SnAlZn in P4/nmm / r²SCAN / modulus of elasticity in shear: 16.4 GPa / modulus of elasticity: 45.4 GPa / Poisson ratio (ν): 0.39 / mass density: 6.01 g/cm³ / bulk modulus of elasticity: 66.2 GPa / universal anisotropic index: 0.26